Calculated properties

When La5RuAg2 (Pbam) is calculated with r²SCAN, the mean Bader charge (La) is 1.03 e, the mean Bader charge (Ru) is -2.05 e and the mean Bader charge (Ag) is -1.56 e.

We ran r2SCAN+rVV10 on cesium rubidium lead chloride (Cs2RbPb2Cl7) (#139) and found that its mean Bader charge (Cs) is 0.89 e, its mean Bader charge (Rb) is 0.91 e, its mean Bader charge (Pb) is 1.30 e and its mean Bader charge (Cl) is -0.76 e.

We ran r²SCAN on scandium nickel telluride (Sc5Ni2Te) (#140) and found that its mean Bader charge (Sc) is 1.27 e, its mean Bader charge (Ni) is -2.23 e and its mean Bader charge (Te) is -1.88 e.

We ran r²SCAN on LuCoIr2B2 (Cmmm) and found that its mean Bader charge (Lu) is 1.73 e, its mean Bader charge (Co) is -0.04 e, its mean Bader charge (Ir) is -0.75 e and its mean Bader charge (B) is -0.09 e.